{"compound": "Nb6Mo2WPt3", "space_group": "Immm", "method": "r²SCAN", "remark": "doubtful: the cell and its end members may not have kept one structure", "energy of mixing ΔE_mix (reference states: Nb₂MoPt and Nb₂WPt, both in space group Fm-3m) [meV/atom]": -3.052}